{"formula": "interstitial B at the Σ5 (310)[001] symmetric tilt grain boundary in CsCl-type RuAl", "case": "one solute atom per 0.84 nm²", "xc": "RPBE", "remark": "not checked against measurements", "ground-state-site segregation energy from an interstitial site in bulk RuAl (negative if energetically favourable) [eV]": -1.27}